DFT results

non-crystalline In–Ga–Zn oxide with [In]:[Ga]:[Zn] = 1:2:1, O atom (bonded to 3 In and 1 Zn; 3.48 Å from the defect) at an O vacancy (charge +2; the missing O was bonded to 1 In and 2 Zn; nearest metals Zn at 2.0 Å, In at 2.0 Å, Zn at 2.1 Å, Ga at 3.5 Å and In at 3.7 Å) | HSE06 on r²SCAN geometries (remark: such values missed their lab check; a learned potential made the glass; includes a lasting rearrangement of the glass; the sign means little, as η is near 1) | NQCC C_Q for ¹⁷O -2.85 MHz
melt-quenched amorphous InGaZnO4 (quench rate 270 K/ps), O atom (bonded to 1 In and 3 Zn; 3.78 Å from the defect) at two interstitial H from a split H2 (charge 0; as one H on metal and a hydroxyl; the metals nearest to either H are Zn at 1.7 Å, In at 2.1 Å, Zn at 2.5 Å, Zn at 2.5 Å and In at 2.7 Å) | HSE06 on r²SCAN geometries (remark: such values missed their lab check; a learned potential made the glass) | NQCC C_Q for ¹⁷O 2.76 MHz
non-crystalline In-Ga oxide of metal composition In:Ga = 3:1, O atom (bonded to 3 In and 1 Ga; 3.59 Å from the defect) at interstitial H (charge +1; as a hydroxyl; nearest metals In at 2.4 Å, In at 2.6 Å, In at 2.6 Å, In at 2.8 Å and In at 2.9 Å) | HSE06 on r²SCAN geometries (remark: such values missed their lab check; a learned potential made the glass) | NQCC C_Q for ¹⁷O 1.62 MHz
non-crystalline Ga-Zn oxide of metal composition Ga:Zn = 5:1, O atom (bonded to 3 Ga; 2.20 Å from the defect) at an O vacancy (charge +2; the missing O was bonded to 2 Ga and 1 Zn; nearest metals Ga at 1.6 Å, Ga at 2.4 Å, Zn at 2.8 Å, Ga at 3.4 Å and Ga at 3.6 Å) | r2SCAN (remark: such values missed their lab check; a learned potential made the glass) | NQCC C_Q for ¹⁷O 4.77 MHz | asymmetry parameter η of the electric field gradient tensor 0.79